Compound & Space group & Method & Colour CIELAB (L*) & Colour CIELAB (a*) & Colour CIELAB (b*) & Colour CIELAB (C*) \\
\hline
ZrPtSb & Pnma, No. 62 & r2SCAN meta-GGA & 76 & 0.00 & 1 & 2 \\
TaV₂Au₂ & I4/mmm, No. 139 & r2SCAN meta-GGA & 80 & -1 & -1 & 1 \\
Sr3Zn4Sn4 & Immm & r2SCAN meta-GGA & 79 & -2 & 2 & 3 \\
Sc₂ZrNi₄Ge₂Si₂ & Immm, No. 71 & r2SCAN meta-GGA & 76 & -2 & 6 & 7 \\
V₃AsN & Cmcm, No. 63 & r2SCAN meta-GGA & 79 & -1 & 3 & 3 \\
NiAgAu2 & P4/mmm & r2SCAN meta-GGA & 83 & 0.00 & 5 & 5 \\
CaMgAl & Imma, No. 74 & r2SCAN meta-GGA & 85 & 2 & 7 & 8 \\
Sr₄Ti₃TaO₁₂ & Im3̄m, No. 229 & r2SCAN+U & 40 & -2 & -6 & 6 \\
Sc₃Ru₂Ir & P4/mmm, No. 123 & r2SCAN meta-GGA & 69 & -2 & 2 & 3 \\
Sc₂MgRh₃ & P3̄m1, No. 164 & r2SCAN meta-GGA & 77 & 1 & 15 & 15 \\
Zr₂Pt₉Cu & P4/mmm, No. 123 & r2SCAN meta-GGA & 83 & -3 & 2 & 3 \\
TiNiRhIn & I-4m2 & r2SCAN meta-GGA & 79 & -2 & 5 & 5 \\
ScAuIn₂ & P4/mmm, No. 123 & r2SCAN meta-GGA & 83 & -3 & 5 & 6 \\
Cu₅Au₂Zn & I4/mmm, No. 139 & r2SCAN meta-GGA & 88 & 3 & 11 & 12 \\
PtTl2 & I4/mcm & r2SCAN meta-GGA & 84 & 3 & 4 & 4 \\
MgIn₄Ga & Pmmm, No. 47 & r2SCAN meta-GGA & 95 & 0.00 & 0.00 & 0.00 \\
BaAg₃ & R3̄m, No. 166 & r2SCAN meta-GGA & 81 & 2 & 3 & 4 \\
CaRh₃Si₇ & R3̄c, No. 167 & r2SCAN meta-GGA & 73 & 3 & -6 & 7 \\
Sr₂Mg₄Au₃In & P4̄m2, No. 115 & r2SCAN meta-GGA & 91 & -3 & 8 & 8 \\
CaCuZnAl & R3m, No. 160 & r2SCAN meta-GGA & 77 & 6 & 4 & 8 \\
In7Ga2Bi2 & C2/m & r2SCAN meta-GGA & 93 & 0.00 & 0.00 & 0.00 \\
Rh₅IrGa₆ & Immm, No. 71 & r2SCAN meta-GGA & 74 & -3 & -1 & 3 \\
La₂Pd₅Ge & I4mm, No. 107 & r2SCAN meta-GGA & 76 & -2 & 7 & 7 \\
C15 RbBi₂ & - & r2SCAN+rVV10 & 94 & 0.00 & 7 & 7 \\